Computed values

| compound | symmetry | method | ⟨ħω_LO⟩ [meV] |
|---|---|---|---|
| 4H-SnS₂ | P6₃mc, #186 | r2SCAN+rVV10 and r2SCAN | 37 |
| Hf₂TeS₆ | C2/m, #12 | r2SCAN+rVV10 and r2SCAN | 28 |
| Ca₂Ti₃O₈ | C2/m, #12 | r²SCAN | 76 |
| Ag2GaBS4 | I-4 | r²SCAN | 38 |
| NaBa3BiO6 | R-3c | r²SCAN | 49 |
| arsenopyrite-type RuSbS | - | r²SCAN | 33 |
| Mg₂SnSiN₄ | I-42m, #121 | r²SCAN | 90 |
| CaCd₂P₂ | P-3m1, #164 | r²SCAN | 36 |
| CoSi₃P₃ | P2₁, #4 | r²SCAN | 46 |
| MgWO₄ | Pbcn, #60 | r²SCAN | 76 |
| SiSeS | C2/m, #12 | r2SCAN+rVV10 and r2SCAN | 60 |
| Ba3Sb2O6 | P-1 | r²SCAN | 33 |